Within RPBE//rev-vdW-DF2, the reaction 1/2 [NiCl2]2(g) + 5/2 SiH4(g) → NiSi2(s) + 1/2 SiCl4(g) + 5 H2(g) (remark: this method missed its lab check, putting depositions too far uphill) is found to have an electronic reaction energy of -2.96 eV, a reaction free energy with each gas at 1 bar (200 °C) of -4.04 eV, a reaction free energy with each gas at 1 bar (300 °C) of -4.23 eV and a reaction free energy with each gas at 1 bar (400 °C) of -4.44 eV.